Computed values

Formula & Case & Method & Remark & ΔE$_{B}$(Zn 2p3/2) relative to the substrate line [eV] \\
\hline
bare w-ZnO(10$\bar{1}$0) & surface Zn atom (bonded to 3 O, and to Cl of the adsorbate; level with the adsorbate-free surface's top heavy atom; Zn-O 1.89 to 2.00 Å, Zn-adsorbate Cl 2.46 Å) beside reacted HCl (split into Cl (on Zn) and H (on O)), adsorption density 0.75 nm⁻² & HSE06 ΔSCF on r2SCAN+rVV10 geometries & its lab check passed, but had no case like this; other products may be lower & 0.37 \\